* PtSi (platinum silicide) (space group Pnma, #62), (0 0 1)-oriented surface, MnP-type structure, axes b < a < c, 17.9 Å slab, cut between atomic planes 0.98 Å apart, with Si outermost on both sides, reconstructed in a cell of 5.61 × 7.22 Å, on one of the slab's two faces, for the Pt atom 1.02 Å below the outermost atom: r²SCAN (remark: in r2SCAN the structure is unstable, or nearly so, even before it's strained) Bader charge -1.22 e, shortest Pt-Si distance 2.38 Å
* CeO2 (space group Fm-3m), (110) surface, fluorite-type structure, 15.4 Å slab, with a stepped cut in a cell of 3.85 × 10.88 Å, for the O atom 1.89 Å below the outermost atom: r²SCAN (remark: may depend on the slab's thickness) Bader charge -1.17 e, shortest O-Ce distance 2.187 Å
* HfSi2 (space group Cmcm), (110) surface, C49 structure, axes c < a < b, 17.7 Å slab, cut between atomic planes 0.70 Å apart, with Si outermost on both sides, reconstructed in a cell of 3.64 × 15.05 Å, on one of the slab's two faces, for the Si atom 0.61 Å below the outermost atom: r²SCAN (remark: r2SCAN probably overstates the clean faces' magnetism; may depend on the slab's thickness; the slab may have begun to change phase, so it may depend on the thickness) Bader charge -0.66 e, shortest Si-Si distance (the lower of its 2 distinct values) 2.325 Å, shortest Si-Si distance (the higher of its 2 distinct values) 2.328 Å, atomic magnetic moment 0.00 μB
* HfS2 (hafnium disulfide) (space group P-3m1, #164), (10-10)-oriented surface, 1T, stepped surface, 15.7-Å slab, lateral cell 3.63 × 11.75 Å, S site 2.45 Å under the outermost atom: r2SCAN+rVV10 (remark: may depend on the slab's thickness) Bader charge -1.11 e, shortest S-Hf distance 2.536 Å
* Al2O3 (alumina) (space group R-3c, #167), (10-11)-oriented surface, corundum-type structure, 15.7 Å slab, with a stepped cut in a cell of 5.13 × 8.46 Å at 95°, for the Al atom 0.74 Å below the outermost atom: r²SCAN Bader charge 2.47 e, shortest Al-O distance 1.694 Å
* ZrB2 (space group P6/mmm), (11-20) surface, AlB2-type structure, 15.8 Å slab, with a stepped cut in a cell of 5.49 × 7.10 Å, on one of the slab's two faces, for the Zr atom 0.85 Å below the outermost atom: r²SCAN Bader charge 1.62 e, shortest Zr-B distance 2.516 Å
* PdSi (palladium monosilicide) (space group Pnma, #62), (1 0 0)-oriented surface, MnP-type structure, axes b < a < c, 16.7 Å slab, a corrugated cut whose sides interlock by 0.03 Å, with Pd outermost on both sides, reconstructed in a cell of 6.13 × 6.91 Å, for the Si atom 0.52 Å below the outermost atom: r²SCAN Bader charge 0.53 e, shortest Si-Si distance 2.437 Å
* BeTe (beryllium telluride) (space group F-43m, #216), (1 0 0)-oriented surface, Te atom 0.05 Å beneath the outermost atom of a slab with a stepped cut, thickness 19.8 Å, in-plane cell 5.66 Å × 5.66 Å: r²SCAN (remark: the clean faces are a reconstruction, which may need heat to form; may depend on the slab's thickness) Bader charge -1.50 e, shortest Te-Be distance 2.205 Å